We ran DFT-PBE on a neutral La vacancy in KLaTi2O6 in P4/mmm (40-atom cell, from the pure elements) and found that its formation energy E_f is 12.18 eV. When titanium dioxide (TiO2) in P6_3/mmc, hexagonal is calculated with DFT-PBEsol, the theoretical bandgap is 3.30 eV. In experiments on TiO2 (phase not stated), the band gap is 3.2 eV (pure). We ran rev-vdW-DF2 on a nanosheet of boron phosphide (BP) in P6_3/mmc, hexagonal (3-layer-thick film) and found that its electron affinity is 5.15 eV. We ran DFT (LDA) on the (110) surface of ZrTi4N5 in I4/mmm (6.4 Å film) and found that its theoretical bandgap is 0.00 eV. When V substituting for Mo (next to 6 S) in Mo4S4SeTe3 in P3m1 (25% V) is calculated with PBE+D3(BJ) (remark: doubtful: the moment doesn't fit the electron count, so bands are partly filled on this k-mesh), the total spin magnetic moment of the cell is 0.690 μ_B and the maximum atom-resolved spin moment is 0.699 μ_B. We ran SevenNet-0 (machine-learned potential) on a (010)-oriented surface of zirconium dioxide (ZrO2) in Pnma, orthorhombic (5.1 Å slab) and found that its specific surface energy is 1.38 J/m2. In experiments on ZrO2 (phase not stated), the mean surface energy is 0.6 J/m². We ran DFT-PBEsol on a Ta2WSi6(001) slab in C222, orthorhombic (19.6 Å slab) and found that its DOS near EF (about ±0.2 eV) is 0.495 states/eV per atom. When a Sc3AlN4(11-20) slab in R-3m, rhombohedral (6.2 Å slab) is calculated with SCAN, the ionization potential (IP) is 3.79 eV. When a Vac_S⁰ center in zinc sulphide (ZnS) in P4_2/mnm, tetragonal (32-atom simulation cell) is calculated with DFT-PBEsol, the average outward relaxation of the first-neighbor shell around the defect is -0.240 Å and the maximum host-atom displacement is 0.711 Å. We ran DFT-PBEsol on a CoRu(001) slab in Cmcm, orthorhombic (9.8 Å slab) and found that its net magnetic moment μ is 0.52 μB/atom. When a Se_S⁰ center (site 5 of 5) in Mg3Zn3S5Se in P3m1, trigonal (36-atom simulation cell) is calculated with DFT-r2SCAN, the average outward relaxation of the first-neighbor shell around the defect is 0.087 Å and the maximum host-atom displacement is 0.100 Å. We ran DFT-PBEsol on a Vac_Te⁰ center (site 2 of 2) in Zn6SSe3Te2 in P3m1, trigonal (36-atom host supercell, chemical potentials taken from the elemental phases) (remark: doubtful: it includes the strain energy of another functional's geometry) and found that its formation energy E_f is 3.04 eV. When a Ti_Na center in cubic Laves phase NaPt2 (sublattice concentration 1/8) is calculated with DFT-PBE (remark: doubtful), the energy of substitution is -0.45 eV. When a sheet of MoTe4Br is calculated with HSE06@PBE, the theoretical widest band gap in the vicinity of the Fermi level is 1.490 eV and the theoretical E_gap (HOMO-LUMO) is 1.490 eV. We ran DFT-PBE on a wurtzite indium antimonide(11-20) slab in P6_3mc, hexagonal (9.4 Å slab) and found that its specific surface energy is 0.30 J/m2. We ran SevenNet-0 (machine-learned potential) on a H_i⁰ center in TiMoCo6 in P-6m2, hexagonal (24-atom host supercell, chemical potentials taken from the elemental phases) and found that its formation energy E_f is 0.28 eV. When Ni2Al5 in R-3m is calculated with PET-OMat-S (machine-learned potential), the G_VRH is 45.90 GPa, the Young's modulus (Voigt–Reuss–Hill average) is 120.8 GPa, the elastic constant C11 is 154.0 GPa, the elastic constant C12 is 90.46 GPa, the elastic constant C13 is 64.32 GPa and the elastic constant C33 is 250.7 GPa. We ran PET-OMat-S+D3(BJ) (machine-learned potential) on InGaAl4As4Sb2 in Cm, monoclinic and found that its bulk modulus B0 is 62 GPa. When a Vac_Se⁰ center in tetragonal thallium indium diselenide in I4/mcm, tetragonal (32-atom host supercell, chemical potentials taken from the elemental phases) is calculated with DFT-r2SCAN (remark: doubtful: it includes the strain energy of another functional's geometry), the formation energy E_f is 2.18 eV. We ran PBE+D3(BJ) on Mg2Cd2Zn2SO5 in Cm (remark: doubtful: the gap is so narrow that the bands may be crossed or inverted) and found that its theoretical bandgap is 0.13 eV. We ran DFT-PBEsol on Sc2O3 in C2/m and found that its cell parameter a is 11.79 Å, its b-axis length is 3.137 Å, its cell parameter along the c axis is 6.720 Å, its theoretical density is 3.863 g/cm³, its ⟨dNN⟩ is 2.024 Å and its conventional-cell β is 107.4 degrees. When Sc2O3 (Ia-3) is measured, the density is 3.84 g/cm³ (ceramic, 298 K). We ran DFT-PBEsol on Sb substituting for Si (site 3 of 3) in SnSi3Ge4 in C2 (1 in 12) and found that its cell parameter a is 8.168 Å, its b-axis length is 22.61 Å, its cell parameter along the c axis is 5.750 Å, its average distance from the dopant site to its 4 nearest neighbors is 2.639 Å and its change in average atomic volume is 2.407 %. When InGaNAs in R3m is calculated with PET-MAD-S 1.6 (machine-learned potential), the elastic constant C44 is 34.63 GPa. We ran DFT-r2SCAN on Cd2GeSiO6 in P2_1/c, monoclinic and found that its directional harmonic mean hole mass ⟨1/mh*⟩⁻¹ is 1.537 m_e. When a (110)-oriented surface of chromium tantalate (CrTaO4) in I4_1md, tetragonal (4.7 Å slab) is calculated with DFT-PBE, the electron affinity is 5.06 eV. When a (11-20)-oriented surface of vanadium nitride (VN) in P6_3mc, hexagonal (8.9 Å slab) is calculated with BLYP, the specific surface energy is 1.20 J/m2. When the (100) surface of Te in Cmmm (11.3 Å film) is calculated with DFT-r2SCAN (remark: doubtful), the DOS near EF (about ±0.2 eV) is 0.456 states/eV per atom. When InGaSb2 in Cm is calculated with DFT-r2SCAN, the cell parameter a is 6.569 Å, the b-axis length is 5.559 Å and the cell parameter along the c axis is 11.20 Å. When MgCdSn2O6 in R3, rhombohedral is calculated with SevenNet-l3i5 (machine-learned potential), the G_VRH is 54.87 GPa, the Young's modulus (Voigt–Reuss–Hill average) is 144.6 GPa, the elastic constant C11 is 250.4 GPa, the elastic constant C12 is 121.2 GPa, the elastic constant C13 is 75.26 GPa and the elastic constant C33 is 176.4 GPa. We ran DFT-PBE on MoCoSi in F-43m, cubic and found that its cell volume per atom is 14.2 Å3/atom. When an orthorhombic platinum silicide(100) slab in Pnma, orthorhombic (11.3 Å slab) is calculated with DFT-PBE, the work function is 4.95 eV. In the lab, PtSi (Pnma) shows a work function of 4.97 eV. When a nanosheet of scandium(III) telluride (Sc2Te3) in R-3m, rhombohedral (number of layers: 1) is calculated with DFT (LDA), the electron affinity is 5.04 eV.